Computed values

formula & space group & case & functional & result \\
\hline
Ca$_3$LaSn$_{12}$ & #123 & neutral tin-on-calcium antisite (site 2 of 2), 32-atom cell & AM05 & density of states within about 0.4 eV of the Fermi level 0.473 states/eV per atom \\
Ti$_4$IrRh(1 1 0) surface & #123 & 8.6 Å film & DFT (PBEsol) & work function 4.2 eV \\